Calculated properties

Within PBEsol + non-self-consistent spin-orbit coupling on rescaled r²SCAN geometries, an isolated 0.5 nm thick (100) slab of AuAl₂ (Fm3̄m, No. 225) (3 atomic planes, both outermost planes Al, [001] transport at 300 K) (remark: not checked against measurements) is found to have a ballistic conductance per width (Fermi level shifted by -0.2 eV) of 5.39 G₀/nm, a ballistic conductance per width (Fermi level shifted by -0.1 eV) of 5.65 G₀/nm, a ballistic conductance per width (Fermi level shifted by +0.1 eV) of 6.56 G₀/nm and a ballistic conductance per width (Fermi level shifted by +0.2 eV) of 6.66 G₀/nm.
Within DFT-r2SCAN, an In atom (bonded to 6 O; 2.71 Å from the defect) at interstitial H (charge +1; as a hydroxyl; nearest metals In at 2.7 Å, Zn at 2.9 Å, In at 3.0 Å, Zn at 3.0 Å and In at 3.0 Å) in amorphous oxide with a metal composition of In:Ga:Zn = 2:2:1 (remark: not checked against measurements; a learned potential made the glass; includes a lasting rearrangement of the glass; without the cell's charged background, about 0.2 eV higher per unit of positive charge; with the core hole its sign may differ) is found to have an initial-state In 1s binding-energy shift (relative to its element's mean in the defect-free film) of 0.10 eV and an initial-state In 1s binding-energy shift (relative to the same atom without the defect) of 0.23 eV.
Within DFT-r2SCAN, an O atom (bonded to 3 Ga at 1.81 to 1.95 Å) in amorphous oxide with a metal composition of In:Ga:Zn = 1:4:1 (non-defective cell, melt-quench realization 8) (remark: such values missed their lab check; a learned potential made the glass) is found to have a quadrupole coupling C_Q of ¹⁷O of 4.89 MHz and a field-gradient asymmetry η of 0.79.
Within harmonic transition-state theory on RPBE//rev-vdW-DF2, the reaction cyclo[CH(O)CH2CH2CHCHCH2CH2CH]* → cod* + O* on Rh(100) (cod: 1,5-cyclooctadiene) is found to have a log10 of the forward rate constant in s⁻¹ (200 °C) of 5.1, a log10 of the forward rate constant in s⁻¹ (300 °C) of 6.6, a log10 of the forward rate constant in s⁻¹ (400 °C) of 7.7 and a log10 of the backward rate constant in s⁻¹ (300 °C, per site at unit coverages) of 1.4.
Within TASK on r²SCAN+rVV10 geometries, a polar Pca2_1 ZrO₂(001) slab between two RuAl(110) electrodes held at the same potential (thickness 8 cation planes, CsCl-structured RuAl strained in plane to the ferroelectric, atomically sharp interfaces, monodomain, polarization with respect to the cubic fluorite phase) (remark: not checked against measurements) is found to have an out-of-plane electric field in the film (negative if it opposes the polarization) of 2.4 MV/cm.
Within DFT-r2SCAN, a missing oxygen atom with 2 added hydrogen atoms near the interface of o-Hf₀.₅Zr₀.₅O₂(100) on a-Al₂O₃ (at a depth of 0.0 Å in amorphous Al₂O₃ from interface 1) (remark: one site in one model; this method missed its lab check) is found to have a O-H bond length (charge state +2) of 0.991 Å, a harmonic O-H stretch wavenumber (charge state +2) of 3208 cm-1, an anharmonic O-H stretch wavenumber (charge state +2) of 2882 cm-1, a harmonic O-D stretch wavenumber (charge state +2) of 2336 cm-1 and an anharmonic O-D stretch wavenumber (charge state +2) of 2165 cm-1.
diamond(100)-(2×1), with one H on each dimer atom, after adsorbing 7.9 O per nm² (1.01 nm² surface cell) was studied in rev-vdW-DF2//r²SCAN+rVV10 (remark: r2SCAN+rVV10 missed its lab check on level shifts), where its shift of the vacuum level from the unmodified surface (against the potential deep in the slab) equals 0.95 eV.
A neutral In atom on Si's site in clean Si(001)-2×1, strained by +3.0% in its plane (2.51 nm² cell) was studied in r²SCAN+rVV10 (remark: a bare dimer is flat rather than buckled in some state; on this stretched face a flat dimer may be lower; the reference has a trapped carrier, so it depends on that one's depth), where its mean length of the In atom's bonds to the host (in the top atomic layer) equals 2.57 Å, its mean length of the In atom's bonds to the host (in the third atomic layer (between the dimer rows)) equals 2.57 Å and its mean length of the In atom's bonds to the host (in the sixth atomic layer) equals 2.56 Å.
Within HISS, an O vacancy with added 2 H near the interface of amorphous SiO2 on amorphous InGaZnO4 (3.1 Å into the amorphous InGaZnO4 from interface 2) (remark: one site in one model; a lower structure may be missing; the passivant doesn't stay bonded at the defect; an unsure charge correction; not checked against measurements) is found to have a passivation reaction energy (negative if exothermic) exchanging atoms with H2 molecules (Fermi level at mid-gap of amorphous InGaZnO4) of -3.26 eV.
An O atom (bonded to 3 Ga and 1 Zn at 1.89 to 2.15 Å) in amorphous Ga-Zn oxide (Ga:Zn = 1:1) (defect-free, quenched sample 8) was studied in DFT-r2SCAN (remark: such values missed their lab check; a learned potential made the glass), where its quadrupole coupling C_Q of ¹⁷O equals -3.03 MHz and its field-gradient asymmetry η equals 0.81.
Within r²SCAN on HSE06 geometries, a vanadium-for-La substitution in hexagonal La₂O₃ (charge 0, spin 1, about C3v symmetry, nucleus: V with 4 O at 1.91 to 1.97 Å, part of the defect and with the most spin) (remark: not checked against measurements) is found to have a quadrupole coupling eQVzz/h of ⁵¹V of 0.83 MHz.
The Be_Ga defect in luzonite-type Ga₀.₇₅Al₀.₂₅As (atomically ordered alloy) was studied in DD-RSH-CAM (remark: this method missed its lab check), where its highest stable charge equals 0.00 e and its lowest stable charge equals -1 e.
Within DD-r²SCAN, the Fᵢ-Y_Ca complex in alpha-CaF₂ (lowest-energy configuration for each charge state) (remark: not checked against measurements) is found to have a transition level above valence band (+1/0) of 3.49 eV, a pressure coefficient of the transition level's height above the valence band (+1/0) of -17 meV/GPa and a pressure coefficient of the transition level's depth below the conduction band (+1/0) of 88 meV/GPa.
Within HSE06-D3(BJ)//r²SCAN+rVV10, the reaction Sc* + F* + Si(CH3)3(OCH3)(g) → Sc(OCH3)* + SiF(CH3)3(g) at a top Sc atom (originally bonded to 6 F) on sixfold-coordinated site on ScF₃(100) (1.62 nm² surface cell) (remark: not checked against measurements) is found to have a reaction energy of the ligand's uptake of -0.10 eV.
Within LAK on r²SCAN geometries, a Zn atom (bonded to 4 O; 2.54 Å from the defect) at an O vacancy with one H 2.2 Å away (charge -1; as H on metal; the missing O was bonded to 4 Zn; the metals nearest to the vacant site are Zn at 1.6 Å, Zn at 1.6 Å, Zn at 1.9 Å, Zn at 2.3 Å and Zn at 3.4 Å) in amorphous In-Zn oxide (In:Zn = 1:5) (remark: such values missed their lab check; a learned potential made the glass; it may ionize in a larger cell; metals trap two of the electrons, and in HSE06 such forms are almost never as stable as charge +1) is found to have a quadrupole coupling C_Q of ⁶⁷Zn of 24.2 MHz.
the reaction Rh(CO)2* → Rh(CO)* + CO* on Al/Rh-terminated RhAl(110) precovered with 5.9 Al(CH3) per nm² (1.01 nm² cell) was studied in rev-vdW-DF2 (remark: this method missed its lab check on clean surfaces' barriers; the saddle has no imaginary mode on a rigid slab), where its activation barrier from the adsorbed reactant equals 0.50 eV and its energy of the transition state less that on the clean surface, both relative to the gas equals -0.21 eV.